- NaBa2Fe2N3 (C2/c, #15): GGA-PBEsol largest spin moment on one atom 1.803 μB